Computed values

At the rev-vdW-DF2 level, gaseous ZnC5H13NO in the saturated vapor over solid Zn4(dmae)4(Me)4 (P42/n phase, molecular solid, 2 formula units in each primitive cell) (remark: this method missed its lab check on differences between like compounds; melting and decomposition are ignored; this method overstates metal-organics' vapor pressures, on average over tenfold; this functional's sublimation energies depend on the pseudopotentials) shows a mole fraction (at the temperature where the vapor pressure is 1 Torr) of 0.99.
At the B2GP-PLYP-D3(BJ)//ωB97X-D3(BJ) level, the gas-phase dissociation Y(tBu)Cl2 → Y(tBu)Cl + Cl (remark: not checked against measurements) shows a bond dissociation energy at 0 K of 5.39 eV.
At the r2SCAN molecular dynamics level, one impact of a neutral 75 eV Ar atom on 1L-MoS2 (normal incidence, aimed 0.1 Å from the center of the widest gap in the top layer, impact parameters 1.73 and 1.87 Å to two top-layer S atoms, slab temperature 0 K, depth measured from the topmost host atom (negative above it)) (remark: one trajectory, not a mean) shows a depth of the projectile (at 0.7 fs) of -3.27 Å, a depth of the projectile (at 4.1 fs) of -2.62 Å, a depth of the projectile (at 7.5 fs) of -1.97 Å, a depth of the projectile (at 11 fs) of -1.32 Å, a depth of the projectile (at 14.6 fs) of -0.68 Å and a depth of the projectile (at 18.5 fs) of -0.03 Å.
According to HSE06 on r2SCAN geometries, an O atom (bonded to 1 In, 1 Ga and 1 Zn; 2.97 Å from the defect) at an O vacancy holding one H (charge +1; as H on metal; the missing O was bonded to 3 In and 1 Zn; nearest metals Zn at 2.1 Å, In at 2.1 Å, In at 2.6 Å, In at 2.8 Å and Ga at 3.0 Å) in InGaZnO4 in the amorphous phase (remark: such values missed their lab check; a learned potential made the glass; the structure isn't a minimum in HSE06) has a quadrupole coupling C_Q of ¹⁷O of 5.39 MHz.
According to scalar-relativistic ωB97M-V, an isolated pair of neutral Cl and Sb atoms (lowest electronic state found, relative to the separate atoms) (remark: not checked against measurements) has an interaction energy (0.25 Å apart) of 9076.3 eV, an interaction energy (0.3 Å apart) of 6063.1 eV, an interaction energy (0.35 Å apart) of 4123.8 eV, an interaction energy (0.4 Å apart) of 2894.9 eV, an interaction energy (0.45 Å apart) of 2102.4 eV and an interaction energy (0.5 Å apart) of 1571.7 eV.
According to r2SCAN on HSE06 geometries, chromium replacing hafnium in m-hafnium oxide (charge +2, spin 1, about C1 symmetry, nucleus: Hf with 7 O at 2.03 to 2.24 Å, 3.08 Å from the atom with the most spin) (remark: a lower, rearranged state exists) has a net spin on the atom (in its Voronoi cell) of 0.006 electrons.
At the r2SCAN+rVV10 level, rock salt Al0.75Sc0.25N with Y on 8.33% of the cation sites (stress-free, one quasi-random Al32Sc12Y4N48 cell) shows an effective coordination number of Al of 5.7, a mean bond length of Al of 2.076 Å, an effective coordination number of Sc of 5.8, a mean bond length of Sc of 2.174 Å, an effective coordination number of Y of 5.9 and a mean bond length of Y of 2.257 Å.
At the CCSD(T)//ωB97X-D3(BJ) level, the gas-phase dissociation RhMeF → RhMe + F (remark: not checked against measurements; a ground state's spin is unsure) shows a bond dissociation energy at 0 K of 3.84 eV.
According to r2SCAN, a Ga atom (neighbours O at 1.83, 1.86, 1.87 and 1.91 Å; nearest metal Zn at 2.84 Å; 3.62 Å from the defect) at an O vacancy (charge +1; the missing O was bonded to 1 Ga and 2 Zn; nearest metals Zn at 1.6 Å, Ga at 1.8 Å, Zn at 2.4 Å, Ga at 3.2 Å and Zn at 3.4 Å) in amorphous Ga-Zn-O with Ga:Zn = 1:2 (remark: a learned potential made the glass; this form is never the stable one in HSE06) has a net s spin on the atom (in its PAW sphere) of -0.001 electrons, a net p spin on the atom (in its PAW sphere) of -0.001 electrons and a net d spin on the atom (in its PAW sphere) of 0.000 electrons.
According to r2SCAN, a Ga atom (bonded to 4 O; to 5 O without the defect; 3.95 Å from the defect) at an O vacancy (charge 0; the missing O was bonded to 3 Ga; nearest metals Ga at 1.7 Å, Ga at 1.9 Å, Ga at 3.1 Å, Ga at 3.2 Å and Ga at 3.7 Å) in Ga2O3 in the amorphous phase (remark: not checked against measurements; a learned potential made the glass; includes a lasting rearrangement of the glass; with the core hole its sign may differ) has an initial-state Ga 1s binding-energy shift (relative to its element's mean in the defect-free film) of 0.19 eV and an initial-state Ga 1s binding-energy shift (relative to the same atom without the defect) of -0.11 eV.
At the PBE0-D3(BJ)//ωB97X-D3(BJ) level, the gas-phase dissociative ionization e⁻ + Sn(NH2)2 → Sn(NH2) + NH2⁺ + 2 e⁻ (remark: not checked against measurements) shows a thermochemical threshold energy at 0 K of 14.22 eV.
According to PBEsol ΔSCF on r2SCAN geometries, an O atom (bonded to 1 Nb at 2.04 Å and 3 Mo at 2.09 to 2.16 Å; bonded to the added Nb; 1.3 Å outside the electrode's outer plane) at Nb on Al's site (2.1 Å into the amorphous Al2O3 from the electrode's outer plane) in a stack of amorphous Al2O3 between Mo(110) electrodes with 6.2 more O per nm² (remark: atoms' shifts narrowly missed their lab check; one small model of the interface; the stack has a lower, rebuilt form; the shift's zero is unsure by a few tenths of an eV) has a core-level O 1s binding-energy shift (relative to the mean line 3 to 5.5 Å from the metal in the amorphous Al2O3 without the defect) of -0.64 eV, an initial-state part of the O 1s shift (relative to the mean line 3 to 5.5 Å from the metal in the amorphous Al2O3 without the defect) of 1.23 eV and a final-state (screening) part of the O 1s shift (relative to the mean line 3 to 5.5 Å from the metal in the amorphous Al2O3 without the defect) of -1.87 eV.
According to harmonic transition-state theory on RPBE//rev-vdW-DF2, SiI2CH3(ads) → CH3(ads) + SiI2(ads) on C49-TiSi2(021) (Si termination, a < c < b) (remark: an adsorbate has partly split; further bonds break past the saddle) has a log10 of the backward rate constant in s⁻¹ (300 °C, per site at unit coverages) of -2.8.
At the rev-vdW-DF2 level, tin incorporated at one Si lattice site 2.5 Å beneath the Si-terminated (112) surface of WSi2 (tetragonal) shows a height of Sn above the clean surface's top atoms of -2.41 Å, a displacement of Sn from the lattice site of 0.12 Å, a distance from Sn to the nearest Si of 2.67 Å, a distance from Sn to the nearest W of 2.68 Å, a Bader charge of Sn of 0.23 e and a largest displacement of a host atom of 0.53 Å.
According to B2GP-PLYP-D3(BJ)//ωB97X-D3(BJ), gaseous HNsBu2 (name: di-sec-butylamine) has a vertical ionization energy of 8.26 eV and an adiabatic ionization energy of 7.57 eV.
At the transition-state theory on HSE06-D3(BJ)//r2SCAN+rVV10 level, the reaction BuSH → SBu* + H* (by S-H scission, opening one of the surface's Si-O bonds; BuSH = butanethiol) on amorphous SiO2 functionalized with 4.1 Si-CH3 groups per square nanometer (1.45 nm² supercell, gas pressure 10 Pa) (remark: r2SCAN+rVV10 missed its lab check on sticking probabilities; may include the release of crowding strain; one patch of a glass that a learned potential made; the product can fall back, so it assumes a further step that takes 1 s; the slab may have a lower form) shows a log10 of the net rate per site in s⁻¹, ignoring competing reactions (150 °C) of -11.4, a log10 of the net rate per site in s⁻¹, ignoring competing reactions (250 °C) of -11.9, a log10 of the net rate per site in s⁻¹, ignoring competing reactions (350 °C) of -12.3 and a log10 of the net rate per site in s⁻¹, ignoring competing reactions (450 °C) of -12.5.